crystal & system & method & remark & mean ICOHP of the intact back bonds to O before the modification (surface Hf bonded to 1 Br of the added atoms) [eV] & mean ICOHP of the intact back bonds to O after the modification (surface Hf bonded to 1 Br of the added atoms) [eV] \\
\hline
initially bare monoclinic HfO2(-111), after adsorbing 1.5 HBr per nm² & 1.31 nm² cell & r2SCAN+rVV10 & from a provisional projection & -4.89 & -4.34 \\